Simulation summary

When the orthorhombic FeCoB2 (100) surface in No. 31 (film thickness 9.0 Å) is calculated with GGA-PBEsol, the mean nearest-neighbour distance is 1.924 Å, the separation of the film's two opposite outermost atomic planes is 7.414 Å and the minimum interatomic distance is 1.790 Å.
When F at the O position (next to 1 Cd and 3 Sn) in monoclinic CdSn2O3 in No. 12 (1-in-18 replacement) is calculated with PBE+D3(BJ), the substitutional energy is -0.14 eV.